Calculated properties

## tmeda adsorbed on Co/Si-terminated CoSi2(110), tmeda: tetramethylethylenediamine
RPBE//rev-vdW-DF2 results
remark: the same calculation in rev-vdW-DF2 missed its lab check
adsorption energy E_ads (negative = bound): 0.12 eV
ΔE_form with CH4, NH3 and H2 gases as the energy reference: 7.28 eV

## SiH2Cl2* → SiHCl2* + H* step on a NiSi(111) slab with Ni/Si termination and 0.6 iPr-dad per nm² already adsorbed, 1.54 nm² cell, iPr-dad: 1,4-diisopropyl-1,4-diazabutadiene
harmonic transition-state theory on rev-vdW-DF2 results
remark: this method missed its lab check on clean surfaces' barriers
decadic logarithm of the forward rate coefficient in s⁻¹ at 200 °C: 8.4
decadic logarithm of the forward rate coefficient in s⁻¹ at 300 °C: 8.9
decadic logarithm of the forward rate coefficient in s⁻¹ at 400 °C: 9.3
log10 of the backward rate constant in site⁻¹ s⁻¹ at 300 °C and unit coverages: -2.3
log10 of the reactive sticking coefficient at 300 °C, neglecting site blocking by the layer: -2.9

## hydroxylated monoclinic HfO2(-111), with 2.3 terminal OH, 2.3 bridging OH and 2.3 H2O per nm², N atom (in C9H17N2Zr; bonded to 2 C and Zr; N-C 1.45 Å, N-Zr 2.10 Å) of the adsorbed product of the step O-H* + ZrCp(NMe2)3 → O-Zr(C5H5)(NMe2)2* + HNMe2, coverage 0.76 per nm²
r²SCAN on r²SCAN+rVV10 geometries results
remark: the product may have lower forms
ground-state Bader charge of N: -1.28 e
Bader charge on core-ionised N, counting the hole's positive charge: -1.20 e
gain in QTAIM electron population of the adsorbate due to the core hole (exaggerates the charge transfer): 0.12

## three-coordinated Si dangling-bond site (all three neighbours O) near the interface of SiO2 on a Si(001) substrate, interface model 3, 3.6 Å into the amorphous SiO2 from interface 2, total charge 0, reaction: Si• + HF → Si-F + H
RPBE results
remark: one path at one site in one model; not checked against measurements
E(separated products) − E(separated reactants): -0.68 eV

## zinc(II) oxide, vanadium atom occupying a zinc lattice site, net spin 1 μB at charge +2 and 2 μB at charge +1
HSE06 results
remark: such energies were too low in their lab check
vertical optical ionization energy, electron to the conduction band, initial charge state +1: 2.25 eV
photon energy of vertical emission on hole capture at charge +1, if radiative: 0.29 eV

## gaseous Fe(dmbd)(CO)3⁻, doublet, rearranged, anion of: tricarbonyl(2,3-dimethylbutadiene)iron
ωB97X-D3(BJ) results
Fe-C distance (min.): 1.774 angstrom

## the gas-phase abstraction Rh(EtCp)(cod) + OH → Rh(cyclo[CH2CH2CHCHCH2CHCHCH])(EtCp) + H2O, cod: 1,5-cyclooctadiene
ωB97X-D3(BJ) results
new O–H bond length in the second product: 0.96 angstrom
Mayer bond index for the O-H bond formed in the second product: 1.00
partial atomic charge of oxygen in the second product (Hirshfeld method): -0.33 e

## α-molybdenum monoboride
PBEsol results
remark: not checked against measurements
a-axis Drude plasma energy squared: 33.9 eV²
squared Drude plasma frequency (ħω_p)² along c: 22.9 eV²

## Co(CO)3(NO) adsorbed on Al/Co-terminated CoAl(110) precovered with 4.4 H per nm², 0.91 nm² cell
RPBE//rev-vdW-DF2 results
remark: the same calculation in rev-vdW-DF2 missed its lab check on clean surfaces; an adsorbed state may be short-lived
change in adsorption energy relative to the clean surface (positive = weaker binding): -0.01 eV

## unmodified NiAl (110) surface, ordered monolayer of the sulfonic acid C18H38O3S (R-SO3H → RSO3* + ½ H2, R = octadecyl), 4.33 molecules per nm², 1 per cell
r²SCAN+rVV10 on rev-vdW-DF2 geometries results
remark: not checked against measurements
energy of reaction per attached molecule starting from the unfunctionalised substrate and the gas (negative if downhill): -3.28 eV
work function Φ of the uncoated substrate: 4.90 eV

## α-cristobalite SiO2(101) slab terminated by 4.9 single Si–OH groups per nm² of surface, etch step (*NH)Si(CH3)3 + H2O(g) → *NH2 + Si(CH3)3(OH)(g) (H2O breaking the last Si-N back bond), 1.63 nm² cell
HSE06-D3(BJ)//r²SCAN+rVV10 results
remark: r2SCAN+rVV10 missed its lab check on barriers; a lower path may exist
activation energy Ea with respect to the adsorbed reactant state: 1.30 eV
E(TS) − E(separated reactants): 0.61 eV
backward barrier from the surface-bound products: 1.12 eV

## grain boundary diffusion of Co along the Σ5 (310)[001] symmetric tilt grain boundary in fcc Ir
RPBE results
remark: the same calculation in r2SCAN missed its lab check
segregation energy relative to the most stable site in bulk Ir (negative = favourable): -0.14 eV

## PH3 on cubic (zinc-blende) ZnS(110) precovered with one H2S per top Zn site, of which one third is dissociated as SH + H, coverage 0.82 per nm², intact
r²SCAN+rVV10 results
deformation energy of the substrate: 0.02 eV
adsorbate contribution to the deformation energy: 0.01 eV
interaction energy between the distorted adsorbate and distorted surface: -0.34 eV
adsorption energy contribution from nonlocal vdW correlation: -0.14 eV
change in zero-point energy upon adsorption: 0.05 eV
highest-frequency harmonic mode of the adsorbate: 2438 cm⁻¹

## the reaction ZrCp2Cl2* → ZrCp2Cl* + Cl* on Al-terminated D023-ZrAl3(110)
RPBE//rev-vdW-DF2 results
remark: this method puts whole depositions too far uphill
reaction energy for separately adsorbed reactants and products: -0.30 eV

## clean p(2×2)-reconstructed Ge(100) surface with asymmetric dimers, band of the Mo-O stretch of O bonded to Ge and Mo (one mode per cell) at the reacting site after the step MoO2Cl2 → MoO2Cl* + Cl*, 1.3 nm² cell
r²SCAN+rVV10 results
remark: the product may have lower forms
d_avg of the bonds involved in the stretching mode: 1.835 angstrom
k∥ (Cartesian, interatomic, along the bond): 23.0 eV/Å²

## baddeleyite (zirconium oxide), chlorine–niobium complex (Cl_O–Nb_Zr), charge 0, spin 1, on the O site with 3 Zr at a mean 2.09 Å, about C1 symmetry, nucleus: Cl with 1 Nb at 2.36 Å, 2 Zr at 2.44 to 2.62 Å and 3 O at 2.65 to 2.71 Å, part of the defect, 2.36 Å from the atom with the most spin
HSE06 results
remark: the isotropic part lacks core polarization; in a test radical the isotropic part was over 25% off the all-electron value
³⁵Cl HFC tensor principal component (smallest in magnitude): -1.27 MHz
³⁵Cl principal hyperfine coupling constant of intermediate magnitude: -1.97 MHz
³⁵Cl principal hyperfine coupling constant of largest magnitude: -4.85 MHz